Calculated properties

| Formula | System | Theory | Remark | Result |
|---|---|---|---|---|
| reaction Rh(acac)(cod)* + H* → Rh(cod)* + Hacac* on Rh(211) | Hacac: acetylacetone (enol), acac: acetylacetonate, cod: 1,5-cyclooctadiene | harmonic transition-state theory on RPBE//rev-vdW-DF2 | a lower path, on which other bonds change too, may exist; the barrier may be far too high, as the path may not begin at the reactant's lowest pose; only an estimate, as no saddle converged | log₁₀(k_1/s⁻¹), forward step, per site with θ = 1 for each adsorbed reactant, T = 200 °C 6.4; log₁₀(k_1/s⁻¹), forward step, per site with θ = 1 for each adsorbed reactant, T = 300 °C 7.8; log₁₀(k_1/s⁻¹), forward step, per site with θ = 1 for each adsorbed reactant, T = 400 °C 8.7; log10 of the backward rate constant in site⁻¹ s⁻¹ at 300 °C and unit coverages -0.8 |
| the reaction Ru(CH2CHCHCH2)(PhEt)* → Ru(CH2CHCHCH2)* + PhEt* on Ru(10-15) precovered with 11.8 H per nm² | 1.69 nm² cell, PhEt: ethylbenzene | harmonic transition-state theory on rev-vdW-DF2 | this method missed its lab check on clean surfaces' barriers; an adsorbate's ring lies on the surface, and has nearly left its metal; may be too fast, as any rise to the separated fragments isn't counted | 200 °C forward rate constant, log10(k/s⁻¹) 11.2; 300 °C forward rate constant, log10(k/s⁻¹) 11.6; 400 °C forward rate constant, log10(k/s⁻¹) 11.8 |
| CO loss from IrCl(CO)3* to give IrCl(CO)2* and CO* on Ir(111) with a pre-existing adlayer of 5.8 CO per nm² | 1.03 nm² cell | harmonic transition-state theory on r2SCAN+rVV10//rev-vdW-DF2 | the same calculation in rev-vdW-DF2 missed its lab check on clean surfaces' barriers; the layer rearranges into a higher form than its reference, and a lower one may exist; may be too fast, as any rise to the separated fragments isn't counted | 200 °C forward rate constant, log10(k/s⁻¹) 10.1; 300 °C forward rate constant, log10(k/s⁻¹) 10.5; 400 °C forward rate constant, log10(k/s⁻¹) 10.8; log₁₀ of the reaction probability per gas-surface collision at 300 °C, without blocking by the layer 0.0 |
| reaction Mo(N(CH3)2)4* + H* → Mo(N(CH3)2)3* + HN(CH3)2* on Mo(321) | - | harmonic transition-state theory on optB88-vdW//rev-vdW-DF2 | the same calculation in rev-vdW-DF2 missed its lab check on barriers; the barrier may be far too high, as the path may not begin at the reactant's lowest pose; only an estimate, as no saddle converged | log₁₀(k_1/s⁻¹), forward step, per site with θ = 1 for each adsorbed reactant, T = 400 °C 6.6; log10 of the backward rate constant in site⁻¹ s⁻¹ at 300 °C and unit coverages -2.8 |